Computed values

Cu2HgSnSeS3 (Cm), temperature: 300 | HSE06 | HSE06 BTE lattice thermal conductivity κL in the best-conducting direction at 300 K 2.56 W/m·K | average isotopically pure lattice thermal conductivity at 300 K (BTE, HSE06) 2.35 W/m·K | four-phonon scattering fraction for heat-carrying phonons at 300 K (BTE, HSE06) 24.9 % | phonon mean free path at 50% cumulative lattice thermal conductivity at 300 K (BTE, HSE06) 134.3 nm | κ_lat (a axis, 300 K, HSE06 BTE) 2.44 W/m·K | phononic thermal conductivity κph parallel to the crystallographic b axis at 300 K from the BTE at the HSE06 level 2.56 W/m·K